We ran r2SCAN molecular dynamics on a recoil event initiated on the nitrogen sublattice of Si3N4 (β-phase Si3N4, primary knock-on atom off the C_3 axes, 3-fold coordinated by Si, 182-atom simulation cell at 0 K, launched in the [0.1 -0.05 -0.05 1] direction, 38° from head-on with a bonded neighbour, aimed to miss the Si atom 1.4 Å ahead by 1.1 Å) (remark: not checked against measurements) and found that its energy stored in the relaxed damage (after a recoil of 20.6 eV) is 10.96 eV.
We ran RPBE on r2SCAN geometries on a recoiling Al atom in AlN [P63mc] (wurtzite structure, bonded to 4 N, 192-atom cell at 0 K, kicked along [0.78 0.11 -0.89 -1], 52° from pointing at a bonded neighbour, on a line that passes 1.0 Å from the Al atom 4.2 Å ahead, one trajectory after a recoil of 42.8 eV) (remark: not checked against measurements) and found that its energy stored in the relaxed damage is 11.13 eV.